First-principles data

- In3S6Sc (space group R3): a fit to the RPA's screening (on r2SCAN's bands) screening wave vector 1.27 Å⁻¹
- Ca2Bi2O5 (space group P-1): a fit to the RPA's screening (on r2SCAN's bands) screening wave vector 1.29 Å⁻¹
- Ag2Al2SSe3 (space group C2): a fit to the RPA's screening (on r2SCAN's bands) screening wave vector 1.22 Å⁻¹
- Hg2CdS3 (space group Cc): a fit to the RPA's screening (on r2SCAN's bands) screening wave vector 1.20 Å⁻¹
- brownmillerite-type dicalcium aluminate: a fit to the RPA's screening (on r2SCAN's bands) screening wave vector 1.44 Å⁻¹
- AlGaMgO4 (space group P4122): a fit to the RPA's screening (on r2SCAN's bands) screening wave vector 1.46 Å⁻¹
- HgTe4Zn3 (space group Pmn21): a fit to the RPA's screening (on r2SCAN's bands) screening wave vector 1.16 Å⁻¹
- LaS3Sb (space group P212121): a fit to the RPA's screening (on r2SCAN's bands) screening wave vector 1.28 Å⁻¹
- As4CdGa2Sn (space group I-42m): a fit to the RPA's screening (on r2SCAN's bands) screening wave vector 1.17 Å⁻¹
- BaBi2O6 (space group P-31m): a fit to the RPA's screening (on r2SCAN's bands) screening wave vector 1.29 Å⁻¹
- zinc telluride: a fit to the RPA's screening (on r2SCAN's bands) screening wave vector 1.17 Å⁻¹
- BF5Mg (space group C2/c): a fit to the RPA's screening (on r2SCAN's bands) screening wave vector 1.49 Å⁻¹